Au3Mg4Ni (space group P4/mmm, no. 123) by DFT-r2SCAN → permittivity at 633 nm (ε1) -22, permittivity at 633 nm (ε2) 19
CaCuNi (space group Cm, no. 8) by DFT-r2SCAN → plasma frequency 3.99 eV, rms Fermi velocity 4.40 ×10⁵ m/s, resistivity times mean free path 14.8 ×10⁻¹⁶ Ω m², lowest plasma frequency 2.97 eV, highest plasma frequency 4.68 eV, resistivity times mean free path along best axis 11.2 ×10⁻¹⁶ Ω m²
In8Li4Sr (space group I4/mmm, no. 139) by DFT-r2SCAN → states at the Fermi level 0.31 per eV per atom
Ba2Co2PaO6 (space group R-3m) by r²SCAN+U → quadrupole coupling size (Co) 12.9 MHz, highest NQR line (Co) 2.75 MHz, field gradient Vzz (O) 1.68 ×10²¹ V/m², field gradient's asymmetry (O) 0.77, quadrupole coupling size (O) 1.04 MHz, highest NQR line (O) 0.286 MHz